Calculations on the (100) face of YMnAs2 (No. 129) (3.9 Å thick layer) with DFT-PBE yield a net magnetic moment μ of 0.55 Bohr magnetons per atom.
With DFT (r2SCAN), we obtain for La3GdPt4Bi4 (No. 215) a net magnetic moment μ of 0.59 Bohr magnetons per atom.
Calculations on Co3Fe2Ni (No. 25) with DFT-PBE yield a net magnetic moment μ of 1.74 Bohr magnetons per atom.
Calculations on the (110) surface of L10 NiFe (P4/mmm) (10.5 Å film) with DFT-PBEsol yield a net magnetic moment μ of 1.68 Bohr magnetons per atom.
With optB88-vdW, we obtain for the (111) face of Co (No. 225) (12.2 Å thick layer) a net magnetic moment μ of 1.65 Bohr magnetons per atom.
Calculations on the (010) face of Fe3CoPdNi (No. 38) (7.4 Å thick layer) with DFT-PBE yield a net magnetic moment μ of 1.88 Bohr magnetons per atom.
Calculations on the (100) surface of FeCo2Ni2 (C2/m) (10.6 Å film) with DFT-PBE yield a net magnetic moment μ of 1.50 Bohr magnetons per atom.
With BLYP, we obtain for the (110) face of FePtNi2 (No. 74) (4.2 Å thick layer) a net magnetic moment μ of 1.16 Bohr magnetons per atom.
Calculations on a sheet of VSnS2Se2 (C2/m) (1 layer) with PBE+D3(BJ) yield a net magnetic moment μ of 0.16 Bohr magnetons per atom.
With DFT-PBE, we obtain for the (100) face of TiTaO4 (No. 119) (3.9 Å thick layer) a net magnetic moment μ of 0.09 Bohr magnetons per atom.
With DFT-PBEsol, we obtain for the (11-20) face of CrNiTe2 (No. 164) (8.0 Å thick layer) a net magnetic moment μ of 0.68 Bohr magnetons per atom.
Calculations on Sr2TiMnO6 (No. 123) with DFT (LDA) (remark: not the ground state) yield a net magnetic moment μ of 0.30 Bohr magnetons per atom.
Calculations on the (001) face of B20 MnSi (No. 198) (4.5 Å thick layer) with DFT-PBEsol yield a net magnetic moment μ of 1.11 Bohr magnetons per atom.
With DFT-PBE, we obtain for FeCrSi2 (No. 4) a net magnetic moment μ of 0.28 Bohr magnetons per atom.
Calculations on the (001) surface of VO2(B) (C2/m) (18.5 Å film) with r2SCAN+D3(BJ)-ATM yield a net magnetic moment μ of 0.33 Bohr magnetons per atom.
Calculations on the (110) face of Fe5CoNi4 (No. 10) (4.3 Å thick layer) with DFT-PBEsol yield a net magnetic moment μ of 1.83 Bohr magnetons per atom.
Calculations on FeNi2Br6 (C2/m) with rev-vdW-DF2 yield a net magnetic moment μ of 0.89 Bohr magnetons per atom.
With DFT-PBE, we obtain for the (100) surface of CaMn5S6 (C2/m) (5.5 Å film) (remark: not the ground state) a net magnetic moment μ of 1.84 Bohr magnetons per atom.
With DFT-PBEsol, we obtain for the (110) surface of CoFe (Pm-3m) (8.0 Å film) a net magnetic moment μ of 2.22 Bohr magnetons per atom.
Calculations on the (11-20) face of KTiPBr (No. 160) (5.7 Å thick layer) with DFT (LDA) (remark: doubtful: the cells may differ in a second way, such as a distortion that only some of them made, so their differences needn't come from the stated change) yield a net magnetic moment μ of 0.08 Bohr magnetons per atom.
Calculations on the (100) face of FeCoB2 (No. 119) (7.3 Å thick layer) with DFT-PBEsol yield a net magnetic moment μ of 0.37 Bohr magnetons per atom.
Calculations on the (11-20) surface of CoCu (P-6m2) (5.0 Å film) with vdW-DF-cx yield a net magnetic moment μ of 0.86 Bohr magnetons per atom.
Calculations on the (11-20) face of CoAg (No. 187) (4.0 Å thick layer) with DFT-PBEsol yield a net magnetic moment μ of 0.90 Bohr magnetons per atom.
With DFT (LDA), we obtain for a 2D sheet of NiCrO4 (No. 12) (layer number N = 1) a net magnetic moment μ of 0.26 Bohr magnetons per atom.